Formula	Space group	Case	Functional	Result	experiment
Co2PtNi2	R3m	(11-20) surface, 6.4 Å film	DFT (PBE)	E_vac − EF 4.25 eV	-
zinc-blende boron nitride	-	(110) facet, 5.1 Å film	DFT (PBEsol)	electron affinity 4.05 eV	BN (cubic, F-43m): electron affinity = -0.3 eV
PbGe	No. 216	(110) facet, 4.6 Å film	DFT (PBE)	avg. NN distance rNN 2.764 Å; slab thickness d between the centres of the outermost atoms 2.941 Å; shortest interatomic distance 2.764 Å	-
W2MoS6	-	neutral S vacancy (next to 2 Mo and 1 W) in a sheet, 27-atom cell	HSE06@PBE	electron affinity 4.28 eV	-